Calculated properties

According to HISS, N-on-O substitutional defect near the amorphous SiO₂/amorphous InGaZnO₄ heterointerface (interface 1, depth 1.3 Å into a-SiO₂, CN(Si) = 2, CN(Zn) = 1) (remark: one site in one model; the same calculation in HSE06 missed its lab check) has a defect level (+1/0) above E_V of a-InGaZnO₄ of 1.35 eV and a defect level (0/-1) above E_V of a-InGaZnO₄ of 2.47 eV.